We ran r2SCAN+rVV10 on C$_9$H$_{10}$BrNO$_4$S [#2] and found that its magnitude of the S quadrupole coupling constant is 5.85 MHz, its highest ν$_{NQR}$(S) is 2.93 MHz, its bromine electric field gradient (V$_{zz}$) is 73.2 ×10²¹ V/m², its bromine electric field gradient (EFG) asymmetry parameter is 0.09, its magnitude of the Br quadrupole coupling constant is 546 MHz and its highest ν$_{NQR}$(Br) is 274 MHz.

We ran r2SCAN+U+rVV10 on Ni(NH3)4(NO2)2 [C2/m] and found that its mean Bader effective charge Q$_B$ of Ni is 1.23 e, its mean Bader effective charge Q$_B$ of O is -0.63 e, its mean Bader effective charge Q$_B$ of N is -0.63 e and its mean Bader effective charge Q$_B$ of H is 0.42 e.

We ran r2SCAN on AlAu$_6$CuSr$_2$ [#12] and found that its real permittivity ε′ at 633 nm is -7.2 and its imaginary part of the dielectric constant at a wavelength of 633 nm is 15.

When FeCo$_3$Ca$_6$O$_{12}$ [#5] is calculated with r2SCAN+U, the conduction-band density-of-states effective mass is 21 mₑ, the N$_C$ (300 K) is 2.4e+21 per cm³, the energy separation to the next conduction band of the same spin is 0.43 eV, the hole mass is 4.1 mₑ, the DOS effective mass m*$_{DOS}$ (holes) is 6.5 mₑ and the N$_V$ (300 K) is 4.2e+20 per cm³.

When Pt$_6$RhTa$_2$ [#12] is calculated with r2SCAN, the DOS at the Fermi level is 0.47 per eV per atom.

We ran r2SCAN on Ga$_3$AuMg$_3$Ge$_2$ [#189] and found that its shear modulus G is 29.7 GPa, its modulus of elasticity in tension is 78.6 GPa, its Poisson's ratio is 0.32, its ρ$_{calc}$ is 6.32 g cm⁻³, its bulk modulus B is 73.4 GPa and its Ranganathan–Ostoja-Starzewski anisotropy index is 0.65.

When Zr5TaC6 [C2/m] is calculated with r2SCAN, the avg. Bader vol. (Zr) is 11.3 Å3, the avg. Bader vol. (Ta) is 11.5 Å3 and the avg. Bader vol. (C) is 14.0 Å3.

We ran r2SCAN on Au$_3$PtSr$_2$Ge$_4$ [#115] and found that its maximum ρλ over the transport axes is 32.7 ×10⁻¹⁶ Ω m².